Calculated properties

Formula & Space group & System & Method & Electron affinity (EA) [eV] \\
\hline
SnPbSSe (010) & Cm & 6.3 Å film & LDA & 4.21 \\
ZnKSb (11-20) & P-6m2 & 11.2 Å film & r2SCAN & 2.80 \\
ZnMg2O3 (010) & Ama2 & 7.9 Å film & LDA & 3.75 \\
discandium trisulfide (010) & Fddd & 7.7 Å film & HISS & 3.78 \\
Al2GaAsSb2 (100) & I-4m2 & 10.6 Å film & PBEsol & 4.37 \\
BaVAs2O8 & C2/m & (100) surface, 4.1 Å film & r2SCAN+SOC & 6.51 \\
Cu2SiSe3 & Cmc21 & (100) surface, 17.2 Å film & r2SCAN+D4 & 3.67 \\
MoV2O6 (101) & P42/mnm & 8.1 Å film & vdW-DF-cx & 5.60 \\